Computed values

| formula | system | theory | remark | result |
|---|---|---|---|---|
| the gas-phase reaction Rh(hfac)(chd) → Rh(hfac) + chd | chd: 1,3-cyclohexadiene, hfac: hexafluoroacetylacetonato | CCSD(T)//PBE0-D3(BJ) | not checked against measurements; a ground state's spin is unsure | ΔH_diss(298 K) of the bond 349.9 kJ mol⁻¹ |
| the gas-phase reaction Ge(OiPr)2 → Ge(OiPr) + OiPr | - | PBE0-D3(BJ) | not checked against measurements | ΔH_diss(298 K) of the bond 375.2 kJ mol⁻¹; reaction entropy at a temperature of 298 K and a pressure of 1 bar 185 J/(mol K) |